Computed values

| compound | symmetry | system | method | remark | result |
|---|---|---|---|---|---|
| SrCa2Pt9 | R-3m | - | r²SCAN | - | a-axis lattice constant 5.414 Å; c lattice constant 26.41 Å |
| ScCoNiGe2 | No. 119 | - | r²SCAN | - | magnetic moment 0.2 μ_B/atom |
| Sc5SnBi4 | No. 87 | - | HSE | doubtful: it includes the strain energy of another functional's geometry | formation energy from the elements -0.8 eV/atom |
| P2S3 | Pmn21 | As substituting for P, 1 in 16 | PBEsol+D3(BJ) | doubtful: it includes the strain energy of another functional's geometry | substitution energy 0.1 eV |
| CsCl2 | No. 139 | point defect V_Cl^0 (6-fold site), simulation box of 30 atoms | GW (G₀W₀@r2SCAN) | - | calculated maximum gap around the Fermi energy 3.368 eV; calculated HOMO-LUMO gap 3.368 eV |
| HfTe2 | No. 186 | point defect Sc_Hf, substitution level 1/8 | LDA | - | density of states N(E) averaged over approximately E_F ± 0.4 eV 0.242 states/eV per atom |
| InAlS2 | No. 5 | (100) facet, 15.0 Å thick layer | GGA-PBEsol | - | EA 3.5 eV |
| SnGe8Si3 | No. 25 | point defect V_Ge^0 (site 6 of 8), simulation box of 24 atoms | r²SCAN | - | avg. 1NN radial relaxation around the defect (+ outward, − inward) -0.612 Å; max. displacement of host atoms 2.346 Å |
| TiNi2Cu | No. 123 | - | r2SCAN+rVV10 | - | formation energy from the elements -0.3 eV/atom |
| Al5PSb4 | No. 82 | (100) facet, 19.0 Å thick layer | LDA | - | IP 4.9 eV |
| BaCaSi | No. 62 | (100) facet, 12.7 Å thick layer | HSE | doubtful: the gap is so narrow that the bands may be crossed or inverted | calculated E_gap 0.1 eV |
| Ta2WMoS8 | No. 44 | point defect P_S (site 3 of 4), substitution level 1/16 | LDA | - | density of states N(E) averaged over approximately E_F ± 0.4 eV 0.348 states/eV per atom |
| Sr2AuSb | Fm-3m | (110) surface, 13.7 Å film | HLE17 | - | EA 3.1 eV |
| Cs2SnZn2Te4 | C2/m | - | HSE | - | calculated E_gap 1.0 eV |
| NaC2O2 | No. 14 | point defect V_C^0 (site 1 of 2), simulation box of 40 atoms | LDA | - | calculated maximum gap around the Fermi energy 1.594 eV; calculated HOMO-LUMO gap 1.594 eV |
| VPd9Sn2 | No. 123 | point defect In_Sn, substitution level 1/4 | HSE | doubtful | substitution energy 0.1 eV |
| Ni3Au2CuSn6 | P-31m | neutral Au interstitial, 36-atom cell, from the pure elements | vdW-DF-C09 | doubtful: it includes the strain energy of another functional's geometry | formation energy E_f 0.0 eV |
| SrInAlGe2 | P3m1 | - | HSE12s | - | density of states N(E) averaged over approximately E_F ± 0.2 eV 0.062 states/eV per atom |
| In2Ga3P4As | No. 8 | (010) facet, 8.0 Å thick layer | GGA-PBEsol | - | IP 5.2 eV |
| V2Mo5 | C2/m | (001) surface, 13.6 Å film | r²SCAN | - | average distance from each atom to its closest neighbor 2.602 Å; z_max − z_min of the slab's atomic positions 12.43 Å; shortest interatomic contact 2.472 Å |
| Zr2N2Te | No. 164 | point defect Ta_Zr, substitution level 1/12 | HISS | - | density of states N(E) averaged over approximately E_F ± 0.4 eV 0.089 states/eV per atom |
| AgP3O8 | No. 12 | point defect Cu_Ag, substitution level 1/4 | HSE | - | substitution energy 0.0 eV |
| Ni3Sn-type Ni3In | - | - | MS1 | - | density of states N(E) averaged over approximately E_F ± 0.4 eV 0.633 states/eV per atom; spin polarization around the Fermi energy -36.38 %; largest local spin magnetic moment μ_spin 0.473 μ_B |
| HgSnAs2 | No. 122 | point defect Ge_Sn, substitution level 1/8 | r²SCAN | - | a-axis lattice constant 6.139 Å; c lattice constant 11.95 Å; average distance from the dopant site to its 4 nearest neighbors 2.476 Å; change in average atomic volume -1.400 % |